Computed values

At the r2SCAN level, tetragonal TiAu2Ga (P4/mmm, tetragonal) shows a volume of 17 A^3/atom. According to HSE06, the (101) surface of LaAuO (P4/nmm) (3.5 Å film) has a calculated VBM–CBM gap of 1.7 eV. According to HSE06, Mo substituting for Cd in Cd2GeAs4 (Pnma) (1 in 8) has a total spin magnetic moment of the cell of 2 μ_B and a largest on-site spin moment of 1.578 μ_B. According to HSE06, an indium-on-manganese substitution in rhombohedral lanthanum cobalt manganite (sublattice concentration 1/4) has an electronic DOS in a window of about ±0.4 eV centered on the Fermi energy of 0.011 states/eV per atom, a total spin magnetic moment of the cell of 22 μ_B and a largest on-site spin moment of 3.130 μ_B.